Computed values

rhombohedral Sc₅Y₂N₇ (R3̄m); r2SCAN (remark: doubtful: it includes the strain energy of another functional's geometry); formation energy -2.1 eV per atom
orthorhombic FeCoB (Ima2); PBEsol; formation energy -0.4 eV per atom
trigonal SnPt₂Te₆ (P3̄m1); PBE (remark: doubtful: it includes the strain energy of another functional's geometry); formation energy -0.3 eV per atom
hexagonal Mg₂In₂O₅ (P6₃/mmc); PBE; formation energy -2.0 eV per atom
tetragonal KAgTe (P4/nmm); PET-MAD-S 1.6+D3(BJ) (machine-learned potential); formation energy -0.8 eV per atom
orthorhombic SrCr₂Ga₂ (F222); PBE; formation energy 0.2 eV per atom
monoclinic Nb₃AsP₂ (Cm), Cm order with 42% unlike pairs; r2SCAN; formation energy -1.0 eV per atom
NiAs-type MgSe; PBEsol; formation energy -1.3 eV per atom; vs measured: MgSe (rocksalt, Fm-3m): formation enthalpy = -1.411 eV/atom (298 K)
orthorhombic ordered Sn₀.₅Ge₀.₅S (Pmn2₁); LDA; formation energy -0.6 eV per atom
Sr3IrCr2O9 (C2/c); PBE+U; formation energy -2.5 eV per atom
In5NP3As (Cc), Cc order with 47% unlike pairs; PET-OMat-S (machine-learned potential); formation energy -0.1 eV per atom
SnGe7C4 (P3m1); PBEsol; formation energy 0.6 eV per atom
orthorhombic Pb₇SnS₄Se₄ (Cmmm); r2SCAN; formation energy -0.6 eV per atom
tetragonal BiAlSb₂ (P4̄m2); revPBE; formation energy 0.1 eV per atom
monoclinic ordered SnSe₁.₂₅S₀.₇₅ (Cm), Cm order with 50% unlike pairs; r2SCAN+D3(BJ) (remark: doubtful: it includes the strain energy of another functional's geometry); formation energy -0.5 eV per atom
cubic Mg₂Ho₃V₆ (Im3̄m); PBE; formation energy 0.3 eV per atom
HfTiGe2 (Pmmn); MACE-MPA-0 (machine-learned potential) (remark: doubtful); formation energy -0.5 eV per atom
orthorhombic Ru₅CoSi₂Ge (Amm2); PBE (remark: doubtful: it includes the strain energy of another functional's geometry); formation energy -0.2 eV per atom
EuSrS2 (P4/mmm); PBE; formation energy -2.2 eV per atom
tetragonal ordered In₀.₅Ga₀.₅Bi (P4̄m2); MACE-MPA-0 (machine-learned potential); formation energy 0.0 eV per atom
orthorhombic ordered Ge₀.₅Sn₀.₅O (Pmm2); rev-vdW-DF2; formation energy -1.3 eV per atom
monoclinic MgCdW₂O₈ (P2); PBE; formation energy -2.1 eV per atom
monoclinic GaAl₂AsSb₂ (Pm); SCAN (remark: doubtful: it includes the strain energy of another functional's geometry); formation energy -0.3 eV per atom
Ti2NbVS8 (Pmmm); r2SCAN (remark: doubtful: it includes the strain energy of another functional's geometry); formation energy -1.2 eV per atom
hexagonal LiIr₆P₄ (P6̄m2); LDA; formation energy -0.5 eV per atom
orthorhombic Mg₂HfPbO₆ (Amm2); LDA; formation energy -2.3 eV per atom
2H delafossite CuGaO₂; PBEsol; formation energy -1.4 eV per atom
rhombohedral GaScO₃ (R32); SevenNet-0 (machine-learned potential); formation energy -2.7 eV per atom
tetragonal ordered Ge₀.₅Si₀.₅O₂ (I4̄m2); PBEsol; formation energy -2.1 eV per atom
Ba3TaPb2O9 (P4/mmm); PBE; formation energy -2.2 eV per atom
LaNi2Si2 (I4/mmm); r2SCAN (remark: doubtful: it includes the strain energy of another functional's geometry); formation energy -0.8 eV per atom
orthorhombic GeO₂ (C222₁); rVV10 (remark: doubtful: it includes the strain energy of another functional's geometry); formation energy -1.6 eV per atom; vs measured: GeO2 (phase not stated): formation enthalpy = -551 kJ/mol, or -1.9 eV/atom (298 K)